Calculated properties

r2SCAN gives the (110) surface of VPd3Cu2 (P4/mmm) (11.6 Å film) a work function φ of 4.76 eV. r2SCAN predicts that Y4S3O4 (Amm2) has an electron effective mass of 0.37 m₀.